Within r2SCAN, Cs3Sr [Pm-3m] is found to have a density of electronic states g(E) within roughly 0.2 eV on either side of the Fermi level of 1.211 states/eV per atom, a ⟨v_F⟩ of 3.427 10⁵ m/s, a polycrystalline shear modulus in the Voigt-Reuss-Hill approximation of 1.17 GPa, a Hill-averaged Young's modulus of 3.09 GPa, an elastic tensor component C11 of 3.41 GPa and an elastic tensor component C12 of 2.66 GPa.
Within LDA, Sb2Te [P4/nmm] is found to have a density of electronic states g(E) within roughly 0.2 eV on either side of the Fermi level of 0.518 states/eV per atom.
Within rSCAN, AgBSi [P63/mmc] is found to have a density of electronic states g(E) within roughly 0.2 eV on either side of the Fermi level of 0.138 states/eV per atom.
ordered CoPdSi0.5Ge0.5 [P3m1] (constrained to the Co2Ni2SiGe lattice) was studied in PBEsol, where its density of electronic states g(E) within roughly 0.2 eV on either side of the Fermi level equals 0.596 states/eV per atom.
Co2NiSn2S2 [C2/m] (-2.25% biaxial strain in the (001) plane) was studied in LDA, where its density of electronic states g(E) within roughly 0.2 eV on either side of the Fermi level equals 0.789 states/eV per atom and its maximum site-projected spin moment equals 0.000 Bohr magnetons.
Within r2SCAN, intermetallic CoNi3 [Cmmm] (under biaxial strain of +2% in the (001) plane) is found to have a density of electronic states g(E) within roughly 0.2 eV on either side of the Fermi level of 0.985 states/eV per atom, a ⟨v_F⟩ of 3.101 10⁵ m/s, a spin polarisation of the electronic states near the Fermi level of -73.42 % and a maximum site-projected spin moment of 1.936 Bohr magnetons. Experiment gives unstrained CoNi3 (Fm-3m) an ordered moment of 1.9 μB (for Co, neutron diffraction).
intermetallic FeCo3 [Pm-3m] was studied in LDA, where its density of electronic states g(E) within roughly 0.2 eV on either side of the Fermi level equals 1.306 states/eV per atom, its spin polarisation of the electronic states near the Fermi level equals -44.83 % and its maximum site-projected spin moment equals 2.449 Bohr magnetons.
titanium niobium silicide (TiNbSi2) [Pmmm] was studied in LDA, where its density of electronic states g(E) within roughly 0.2 eV on either side of the Fermi level equals 0.579 states/eV per atom, its ⟨v_F⟩ equals 4.808 10⁵ m/s, its polycrystalline shear modulus in the Voigt-Reuss-Hill approximation equals 65.51 GPa, its Hill-averaged Young's modulus equals 173.3 GPa, its isotropic Poisson ratio (VRH) equals 0.323 and its polycrystalline longitudinal sound velocity equals 6.684 km s⁻¹.
cadmium lead arsenide (CdPbAs2) [P-4m2] (at 2 gigapascals) was studied in LDA (remark: doubtful), where its density of electronic states g(E) within roughly 0.2 eV on either side of the Fermi level equals 0.167 states/eV per atom.
BaCaRu2O6 [I-42m] (on the lattice of SrCaRu2O6) was studied in PBEsol, where its density of electronic states g(E) within roughly 0.2 eV on either side of the Fermi level equals 0.573 states/eV per atom, its spin polarisation of the electronic states near the Fermi level equals -15.16 % and its maximum site-projected spin moment equals 1.060 Bohr magnetons.
Within LDA (VWN), intermetallic RuPb2 [P42/mnm] (remark: doubtful) is found to have a density of electronic states g(E) within roughly 0.2 eV on either side of the Fermi level of 0.373 states/eV per atom.
Within WC, intermetallic Ag2NiSn [F-43m] (-1% strain applied along the [001] axis) is found to have a density of electronic states g(E) within roughly 0.2 eV on either side of the Fermi level of 0.441 states/eV per atom, a ⟨v_F⟩ of 7.577 10⁵ m/s, a strain energy of 0.121 meV per atom and an axial stress under uniaxial loading (tensile positive) of -0.113 GPa.
HfCoGa5 [P4/mmm] (+1% biaxial strain in the (001) plane) was studied in LAK, where its density of electronic states g(E) within roughly 0.2 eV on either side of the Fermi level equals 0.333 states/eV per atom.
manganese zinc indium carbide (Mn6ZnInC2) [P4/mmm] was studied in WC, where its density of electronic states g(E) within roughly 0.2 eV on either side of the Fermi level equals 0.955 states/eV per atom, its spin polarisation of the electronic states near the Fermi level equals -42.24 % and its maximum site-projected spin moment equals 1.728 Bohr magnetons.
bcc gold was studied in RPBE (remark: doubtful), where its density of electronic states g(E) within roughly 0.2 eV on either side of the Fermi level equals 0.290 states/eV per atom.
Within PBEsol+SOC, Ga4N3As [P3m1] is found to have a density of electronic states g(E) within roughly 0.2 eV on either side of the Fermi level of 0.110 states/eV per atom.
Within SCAN, HfZrTiN3 [P3m1] is found to have a density of electronic states g(E) within roughly 0.2 eV on either side of the Fermi level of 0.329 states/eV per atom.
iridium platinum nickel silicide (Ir2PtNiSi4) [Pm] (+1.2% strain applied along the [100] axis) was studied in LAK, where its density of electronic states g(E) within roughly 0.2 eV on either side of the Fermi level equals 0.246 states/eV per atom, its strain energy equals 1.897 meV per atom and its axial stress under uniaxial loading (tensile positive) equals 3.491 GPa.
ZnAl [Cmmm] was studied in rev-vdW-DF2, where its density of electronic states g(E) within roughly 0.2 eV on either side of the Fermi level equals 0.365 states/eV per atom and its ⟨v_F⟩ equals 13.53 10⁵ m/s.
rock-salt scandium monosulfide was studied in PBE, where its density of electronic states g(E) within roughly 0.2 eV on either side of the Fermi level equals 0.543 states/eV per atom, its ⟨v_F⟩ equals 7.135 10⁵ m/s, its direction-averaged Drude plasma frequency equals 6.513 eV and its direction-averaged ρλ equals 8.701 10⁻¹⁶ Ω m².
Within rev-vdW-DF2, ZrTiGe2 [R-3m] (+1.6% uniaxial strain along [0001]) is found to have a density of electronic states g(E) within roughly 0.2 eV on either side of the Fermi level of 0.288 states/eV per atom, a ⟨v_F⟩ of 3.818 10⁵ m/s, a strain energy of 0.743 meV per atom and an axial stress under uniaxial loading (tensile positive) of 0.678 GPa.
Within PBEsol, ordered NiGe0.5Si0.5 [P21/m] is found to have a density of electronic states g(E) within roughly 0.2 eV on either side of the Fermi level of 0.290 states/eV per atom.
Within vdW-DF, GePb2C2 [R3m] is found to have a density of electronic states g(E) within roughly 0.2 eV on either side of the Fermi level of 0.306 states/eV per atom.
Within r2SCAN, intermetallic WMo2 [Fmmm] is found to have a density of electronic states g(E) within roughly 0.2 eV on either side of the Fermi level of 0.511 states/eV per atom and a ⟨v_F⟩ of 7.704 10⁵ m/s.